[r2SCAN+rVV10] Cd3LaP3 (P63/mmc, No. 194): ΔH_f = -0.7 eV/atom
[our DFT code (PBEsol)] Si: silicon with 2 Sb added and 1 Si removed, in charge state +1, structure c4d7b1: relative energy (starting structure = 0) = 0.34 eV
[PBE hop and exchange barriers with kinetic Monte Carlo] Cu deposited on +2%-strained Cu(100) at 365 K and 0.02 ML/s: fraction of atoms exchanged into the seed layer = 0.0 %
[VASP (PBEsol with hybrid band edges)] cubic phase of AlN grown with anion share 1 at 750 °C and containing magnesium impurities at 10^19 per cm³: acceptor level E_A = 0.444 eV
[HSE06] sulvanite-type TaCu3Te4: calculated E_g^dir = 2.28 eV
[r2SCAN+rVV10] (100)-oriented TaOF3 surface (Cmcm, No. 63): surface energy σ = 0.2 J m⁻²
[VASP (PBE, initial state)] H3C–Si(O)(O)–Si–NH2 dimers at −1.5% strain: 2p core-level shift (CLS) of the right-hand silicon atom = 0.23 eV
[r2SCAN] B2 RuNb: calculated band gap = 0.0 eV
[the study of a defect (r2SCAN, against HSE06's band edges)] W2BiKO8 (C2/c, No. 15), Nb-on-W substitution: acceptor PL peak energy = 1.80 eV
[PBE] RuBaGe (P4/nmm, No. 129): net magnetic moment μ = 0.0 μB/atom
[PBEsol] RuLiGe (P4/nmm, No. 129): net magnetic moment μ = 0.0 μB/atom
[HSE06+MBD (on r2SCAN+D4's structures)] B2S2O9 (C2, No. 5), scheme: MBD, parts: layers: HSE06+MBD exfoliation energy = 10.5 meV/Å^2
[r2SCAN] Cs3SbO4 (Pmmn, No. 59): ρ = 4.75 g/cm³, energy relative to competing phases = 7 meV/atom, cohesive energy (E_coh) = 3.70 eV/atom
[r2SCAN+rVV10, averaged at 300 K] TlSbF6 (R-3, No. 148): average hole effective mass = 4.63 m_e
[r2SCAN] Y2NiCu (Pm-3m): net magnetic moment μ = 0.0 μB/atom
[PBE] Li3Ca3Cu2P2 (R3m): net magnetic moment μ = 0.0 μB/atom